Ba₂Mg₀.₇₅Zn₀.₂₅TeO₆ (No. 225), random solid solution by r²SCAN => ΔH_mix -0.2 meV/atom, regular solution parameter Ω -0.010 eV per shared site, density 6.56 g/cm³, deviation from Vegard's law, (V − V_Vegard)/V_Vegard 0.0 %
Co2(OH)3Cl (C2/m), (100) surface, ending in O2H2 over 2 Co, from the bulk band edges by HSE => E_vac − E_VBM 6.26 eV